Calculated properties

compound	space group	system	method	remark	result
Ge2 Si7 Sn7	P2	neutral Sn vacancy defect (site 1 of 5), 32-atom cell	r²SCAN+rVV10	doubtful: a label or description may not fit the structure that was computed	average DOS within approximately ±0.4 eV of the Fermi level 0.167 states/eV per atom
Ba1 Ga1 O8 P2	C2/m	neutral O vacancy defect (site 2 of 3), 36-atom cell	HSE06	-	average DOS within approximately ±0.4 eV of the Fermi level 0.350 states/eV per atom
Mg1 Ta1 Ti1	P4/nmm	W incorporated on the Ta sublattice, 1 in 8	HSE06	-	average DOS within approximately ±0.4 eV of the Fermi level 0.631 states/eV per atom
Nb2 S5 Te3 W2	P3m1	Bi incorporated on the Nb sublattice (site 2 of 2), 1 in 6	r2SCAN	-	average DOS within approximately ±0.4 eV of the Fermi level 0.447 states/eV per atom
Mo3 W1 Zr2	R-3m	Nb incorporated on the W sublattice, 1 in 4	LDA	-	average DOS within approximately ±0.4 eV of the Fermi level 0.659 states/eV per atom
Pt3 Rh1	Fmmm	-	SCAN+rVV10	-	average DOS within approximately ±0.4 eV of the Fermi level 1.436 states/eV per atom
Ti6Co7Al16	Fm-3m	Mn substituting for Co (site 1 of 2), 1 in 7	PBEsol	-	average DOS within approximately ±0.4 eV of the Fermi level 0.824 states/eV per atom; electron spin polarization in an energy window around EF -8.38 %; total spin magnetic moment of the cell 2.732 μ_B; maximum atom-resolved spin moment 1.153 μ_B
TaNbW6	Cmmm	neutral W-on-Ta antisite, 32-atom cell	HSEsol	-	average DOS within approximately ±0.4 eV of the Fermi level 0.326 states/eV per atom
Pt4 Si4 Ti3	C2/m	neutral Ti vacancy defect (14-fold site), 33-atom cell	r2SCAN	-	average DOS within approximately ±0.4 eV of the Fermi level 0.417 states/eV per atom
Te1 Ti1	P4/nmm	neutral interstitial Ti, 32-atom cell	HSE06+D3(BJ)	-	average DOS within approximately ±0.4 eV of the Fermi level 0.510 states/eV per atom
A15 Ta3Au	Pm-3n	Mo substituting for Ta, 1 in 24	PBEsol	-	average DOS within approximately ±0.4 eV of the Fermi level 1.084 states/eV per atom
Ba1 Ir4 Si4	I4/m	-	PBEsol	-	average DOS within approximately ±0.4 eV of the Fermi level 0.278 states/eV per atom